| Crystal | Symmetry | System | Theory | Remark | Minimum stable charge state [e] |
|---|---|---|---|---|---|
| InAl3P4 | P-43m | Cr on Al's site, an ordered alloy | hybrid DFT (HSE06) | a charge may not be stable; this method missed its lab check | -2 |